Simulation summary

## (0001)-oriented Rh7Pt2 surface (P-31m), thickness t = 13.2 Å
mBEEF results
work function: 5.2 eV

## (110)-oriented AgIn4 surface (I4/mmm), thickness t = 4.6 Å
r2SCAN results
work function: 4.1 eV